| Formula | System | Functional | Remark | QCC C_Q for Zn-67 [MHz] | Asymmetry parameter η of the electric field gradient tensor |
|---|---|---|---|---|---|
| amorphous InGaZnO4 | Zn atom (bonded to 4 O; 2.42 Å from the defect) at an O vacancy holding two H (charge +2; as one H on metal and a hydroxyl; the missing O was bonded to 1 Ga and 3 Zn; nearest metals Zn at 1.8 Å, Zn at 1.9 Å, Zn at 2.7 Å, Ga at 3.1 Å and In at 3.4 Å) | r2SCAN | such values missed their lab check; a learned potential made the glass | 14.4 | 0.78 |